alpha-alumina (#167), molybdenum-on-aluminum substitution (MoAl), charge +1, spin 1, about C1 symmetry, nucleus: O with 3 Al at 1.85 to 2.01 Å and 1 Mo at 1.99 Å, 1.99 Å from the atom with the most spin; r2SCAN on HSE06 geometries; ¹⁷O quadrupole coupling constant: 2.02 MHz; N↑ − N↓ in the atom's Voronoi cell: 0.098 electrons
hafnium oxide (#29), titanium-on-hafnium substitution next to an yttrium-on-hafnium substitution (TiHf–YHf), charge 0, spin 1/2, about C1 symmetry, nucleus: O with 2 Hf at 2.13 to 2.25 Å, 1 Ti at 2.15 Å and 1 O at 2.25 Å, with the most spin; r2SCAN on HSE06 geometries (remark: a lower, rearranged state exists; the electron may be partly the host's own); ¹⁷O quadrupole coupling constant: -8.11 MHz; N↑ − N↓ in the atom's Voronoi cell: 0.553 electrons
monoclinic zirconia (#14), carbon-on-oxygen substitution next to a nitrogen-on-oxygen substitution (CO–NO), charge 0, spin 1/2, on the O site with 4 Zr at a mean 2.21 Å and the O site with 3 Zr at a mean 2.09 Å, about C1 symmetry, nucleus: O with 3 Zr at 2.06 to 2.14 Å, 4.95 Å from the atom with the most spin; r2SCAN on HSE06 geometries (remark: this charge is never the stable one); ¹⁷O quadrupole coupling constant: -0.84 MHz; N↑ − N↓ in the atom's Voronoi cell: 0.011 electrons